{"formula": "kotoite-type Mn3(BO3)2", "case": "at 300 K", "xc": "r2SCAN+U", "frequency below which heat is carried in 100 nm grains (50%) [cm-1]": 88, "frequency below which heat is carried in 100 nm grains (90%) [cm-1]": 230}
{"formula": "CuPd2F6", "sg": "P42/mnm", "xc": "r2SCAN and HSE06", "remark": "has imaginary modes", "electronic permittivity": 3.03, "refractive index": 1.74, "birefringence": 0.002, "reflectance below the gap": 0.073, "electronic polarisability [Å³ per formula unit]": 11.3, "highest polar longitudinal frequency [cm-1]": 523}
{"formula": "tetragonal Ba3In2O5F2", "sg": "I4/mmm, no. 139", "xc": "DFT-r2SCAN", "remark": "without LO-TO splitting", "top optical phonon [cm-1]": 684}
{"formula": "alpha-B2O3", "case": "XPS B 1s signal", "xc": "DFT-HSE06", "binding energy from the valence band top [eV]": 188.31}
{"formula": "delafossite CuInO2", "sg": "R-3m, no. 166", "case": "XPS In 3d signal, reference: indium, in space group 139", "xc": "DFT-r2SCAN", "binding energy from the valence band top [eV]": 444.20, "binding energy shift [eV]": 0.30, "initial state part of the shift [eV]": -1.25, "screening part of the shift [eV]": 1.55}
{"formula": "monoclinic ZnMnAl4Se8", "sg": "C2, no. 5", "xc": "r2SCAN and HSE06", "remark": "signs depend on the cell's orientation", "piezoelectric strain coefficient (d14) [pC/N]": -0.1, "piezoelectric strain coefficient (d16) [pC/N]": -2.4, "piezoelectric strain coefficient (d21) [pC/N]": -1.8, "piezoelectric strain coefficient (d22) [pC/N]": 0.0, "piezoelectric strain coefficient (d23) [pC/N]": 1.8, "piezoelectric strain coefficient (d25) [pC/N]": -1.2}
{"formula": "orthorhombic ordered Sn0.5Ge0.5O2", "sg": "Cmmm, no. 65", "xc": "DFT-r2SCAN", "mean on site force constant (Sn) [N/m]": 470, "mean on site force constant (Ge) [N/m]": 369, "mean on site force constant (O) [N/m]": 265}
{"formula": "rhombohedral Ni2PdTiO6", "sg": "R3, no. 146", "case": "at 300 K", "xc": "r2SCAN+U", "lattice thermal conductivity (a) [W/(m K)]": 15, "lattice thermal conductivity (b) [W/(m K)]": 15, "lattice thermal conductivity (c) [W/(m K)]": 15}
{"formula": "rhombohedral Hf6ON", "sg": "R-3, no. 148", "xc": "DFT-r2SCAN", "percent change of axes for 1 percent of volume (a)": 0.33, "percent change of axes for 1 percent of volume (c)": 0.33}
{"formula": "triclinic Hg2(H4TeO6)(H6TeO6)·2H2O", "sg": "P-1, no. 2", "case": "n-type conduction", "xc": "HSE06 with spin–orbit coupling", "Seebeck coefficient at 900 K (doping 1e+18 per cm³) [μV/K]": -698, "Seebeck coefficient at 900 K (doping 1e+19 per cm³) [μV/K]": -500, "Seebeck coefficient at 900 K (doping 1e+20 per cm³) [μV/K]": -302, "Seebeck coefficient at 900 K (doping 1e+21 per cm³) [μV/K]": -108}
{"formula": "inverse spinel NiGa2O4", "sg": "Imma, no. 74", "xc": "DFT-HSE06", "electronic permittivity": 3.90, "refractive index": 1.97, "birefringence": 0.016, "reflectance below the gap": 0.107, "electronic polarisability [Å³ per formula unit]": 8.28}
{"formula": "monoclinic Sr2InWO6", "sg": "P2_1/c, no. 14", "xc": "r2SCAN+U", "mean on site force constant (Sr) [N/m]": 110, "mean on site force constant (In) [N/m]": 280, "mean on site force constant (W) [N/m]": 540, "mean on site force constant (O) [N/m]": 183}